{"compound": "Li2Ga5", "space_group": "P4/mbm", "method": "PET-OMAD-S (machine-learned potential)", "formation energy [eV/atom]": -0.2}
{"compound": "orthorhombic AuAgCd2", "space_group": "Pmm2, No. 25", "method": "optB88-vdW", "remark": "doubtful: it includes the strain energy of another functional's geometry", "formation energy [eV/atom]": -0.1}
{"compound": "rhombohedral AuGaSSe", "space_group": "R3m, No. 160", "method": "PET-OMat-S (machine-learned potential)", "remark": "doubtful: it includes the strain energy of another functional's geometry", "formation energy [eV/atom]": -0.1}
{"compound": "c-HfO2", "method": "DFT-LDA", "formation energy [eV/atom]": -4.0, "experiment": "HfO2 (phase not stated): formation enthalpy -1147.7 kJ/mol"}
{"compound": "tetragonal LiAlSi2N4", "space_group": "I-4, No. 82", "method": "r2SCAN meta-GGA", "remark": "doubtful: it includes the strain energy of another functional's geometry", "formation energy [eV/atom]": -1.3}
{"compound": "orthorhombic FeCoNi", "space_group": "Imm2, No. 44", "method": "GGA-PBEsol", "formation energy [eV/atom]": 0.0}
{"compound": "tetragonal CsN3", "space_group": "P4/mmm, No. 123", "method": "PET-OMAD-S (machine-learned potential)", "formation energy [eV/atom]": -0.3, "experiment": "CsN3 (I4/mcm): formation enthalpy -9.92 kJ/mol, or -0.0257 eV/atom"}
{"compound": "GeSiN2O", "space_group": "Cc", "method": "r²SCAN+D3(BJ)", "remark": "doubtful: it includes the strain energy of another functional's geometry", "formation energy [eV/atom]": -1.3}